Within HSE06@PBE, monoclinic Na2ZnGeO4 (C2/m) is found to have a computed VBM–CBM gap of 3.5 eV.

Within DFT (PBEsol), the 1T-PdTe2 (11-20) surface (thickness t = 10.1 Å) is found to have a nearest-neighbor distance averaged over all atoms of 2.606 Å, a geometric slab thickness excluding atomic radii of 7.781 Å and a smallest interatomic separation of 2.587 Å.

Within DFT (PBE), rhombohedral In3GaSbP3 (R3m) is found to have a B0 of 54 GPa.

The (001) surface of θ-CuGa2 (P4/mmm) (5.8 Å film) was studied in DFT (PBEsol), where its nearest-neighbor distance averaged over all atoms equals 2.616 Å, its geometric slab thickness excluding atomic radii equals 3.417 Å and its smallest interatomic separation equals 2.616 Å.